With an estimate of Ce³⁺'s light (r2SCAN+U ΔSCF and a learned potential's force constants, scaled to measurement), we obtain for cesium sodium lanthanum hydride (Cs2NaLaH6) (space group Fm-3m, No. 225) an estimated Ce³⁺ 5d–4f photoluminescence (PL) energy of 1.99 eV.